With DFT-r2SCAN, we obtain for AlCa2Si2 [#127] a maximum ρλ over the transport axes of 22.1 ×10⁻¹⁶ Ω m².
With DFT-r2SCAN, we obtain for L11 CoPt a maximum ρλ over the transport axes of 11.1 ×10⁻¹⁶ Ω m² and a degree of transport spin polarisation of 26 %.
Calculations on Ba2Si3SnZn4 [#99] with DFT-r2SCAN yield a maximum ρλ over the transport axes of 60.1 ×10⁻¹⁶ Ω m².
Calculations on Cu9Si2Sr3 [#71] with DFT-r2SCAN yield a maximum ρλ over the transport axes of 42.3 ×10⁻¹⁶ Ω m².
With r2SCAN+rVV10, we obtain for GeIrSe4 [#12] a maximum ρλ over the transport axes of 44.1 ×10⁻¹⁶ Ω m².
With r2SCAN+U, we obtain for BiU3O4 [P4/mmm] a maximum ρλ over the transport axes of 149 ×10⁻¹⁶ Ω m² and a degree of transport spin polarisation of -16 %.
Calculations on Sc2MgHfRh4 [R-3m] with DFT-r2SCAN yield a maximum ρλ over the transport axes of 24.5 ×10⁻¹⁶ Ω m².
Calculations on Au3FePd6 [#11] with DFT-r2SCAN yield a maximum ρλ over the transport axes of 16.9 ×10⁻¹⁶ Ω m² and a degree of transport spin polarisation of 56 %.
Calculations on Ca3MgAl [Cmcm] with DFT-r2SCAN yield a maximum ρλ over the transport axes of 22.1 ×10⁻¹⁶ Ω m².
Calculations on BaPt2Si2 [#12] with DFT-r2SCAN yield a maximum ρλ over the transport axes of 28.4 ×10⁻¹⁶ Ω m².
With DFT-r2SCAN, we obtain for AlFe6Zn2 [#12] a maximum ρλ over the transport axes of 13.6 ×10⁻¹⁶ Ω m² and a degree of transport spin polarisation of 74 %.
Calculations on YAg8 [I4/mmm] with DFT-r2SCAN yield a maximum ρλ over the transport axes of 18.9 ×10⁻¹⁶ Ω m².
Calculations on LaMg2Ge2 [P4/mmm] with DFT-r2SCAN yield a maximum ρλ over the transport axes of 36.0 ×10⁻¹⁶ Ω m².
With DFT-r2SCAN, we obtain for Ge3WY [#194] a maximum ρλ over the transport axes of 50.9 ×10⁻¹⁶ Ω m².
With DFT-r2SCAN, we obtain for C3Hf4 [#166] a maximum ρλ over the transport axes of 36.3 ×10⁻¹⁶ Ω m².
With DFT-r2SCAN, we obtain for CoLa2Ru2 [#71] a maximum ρλ over the transport axes of 20.2 ×10⁻¹⁶ Ω m² and a degree of transport spin polarisation of -12 %.
Calculations on GeNi14Rh [#38] with DFT-r2SCAN yield a maximum ρλ over the transport axes of 12.3 ×10⁻¹⁶ Ω m² and a degree of transport spin polarisation of 42 %.
Calculations on IrMg3 [#185] with DFT-r2SCAN yield a maximum ρλ over the transport axes of 17.9 ×10⁻¹⁶ Ω m².
Calculations on Co5P3Sc2 [#36] with DFT-r2SCAN yield a maximum ρλ over the transport axes of 122 ×10⁻¹⁶ Ω m² and a degree of transport spin polarisation of 31 %.
Calculations on Ca3Mg11 [#71] with DFT-r2SCAN yield a maximum ρλ over the transport axes of 18.0 ×10⁻¹⁶ Ω m².
With DFT-r2SCAN, we obtain for La5Sc4Ge4 [I4/m] a maximum ρλ over the transport axes of 72.0 ×10⁻¹⁶ Ω m² and a degree of transport spin polarisation of 38 %.
Calculations on AlAuCu2Sc4 [#166] with DFT-r2SCAN yield a maximum ρλ over the transport axes of 19.7 ×10⁻¹⁶ Ω m².
With DFT-r2SCAN, we obtain for PTeTi2 [#160] a maximum ρλ over the transport axes of 14.2 ×10⁻¹⁶ Ω m².
With DFT-r2SCAN, we obtain for PtScZr2 [#71] a maximum ρλ over the transport axes of 39.0 ×10⁻¹⁶ Ω m².
With DFT-r2SCAN, we obtain for Au4Ba3In4 [#71] a maximum ρλ over the transport axes of 28.3 ×10⁻¹⁶ Ω m².
Calculations on BaPd [#63] with DFT-r2SCAN yield a maximum ρλ over the transport axes of 140 ×10⁻¹⁶ Ω m².
With DFT-r2SCAN, we obtain for V4MoS8 [P63/mmc] a maximum ρλ over the transport axes of 306 ×10⁻¹⁶ Ω m² and a degree of transport spin polarisation of 25 %.
With DFT-r2SCAN, we obtain for CuAg2Ga8 [Immm] a maximum ρλ over the transport axes of 20.0 ×10⁻¹⁶ Ω m².
With DFT-r2SCAN, we obtain for Pt8Ta [#139] a maximum ρλ over the transport axes of 8.42 ×10⁻¹⁶ Ω m².
Calculations on Rh3Y [#166] with DFT-r2SCAN yield a maximum ρλ over the transport axes of 13.4 ×10⁻¹⁶ Ω m².
Calculations on Sb [#51] with r2SCAN+rVV10 yield a maximum ρλ over the transport axes of 35.9 ×10⁻¹⁶ Ω m².
With DFT-r2SCAN, we obtain for CuPtZn4 [#12] a maximum ρλ over the transport axes of 9.45 ×10⁻¹⁶ Ω m².